With HSE06, we obtain for Zn incorporated on the Li sublattice (4-fold site) in ordered K0.4Li0.6I [C2/m] (sublattice concentration 1/9) a substitution energy E_sub of 3.03 eV. Calculations on P incorporated on the As sublattice in KRb2As [P63/mmc] (sublattice concentration 1/8) with HSE06 (remark: doubtful: it includes the strain energy of another functional's geometry) yield a substitution energy E_sub of 0.58 eV. With MACE-MPA-0 (machine-learned potential), we obtain for Ga incorporated on the In sublattice in InRhGd4 [F-43m] (sublattice concentration 1/4) a substitution energy E_sub of 0.02 eV. With HSE06, we obtain for a substitutional Ni atom (7-fold site) in α-B (sublattice concentration 1/48) (remark: doubtful: it includes the strain energy of another functional's geometry) a substitution energy E_sub of 1.80 eV.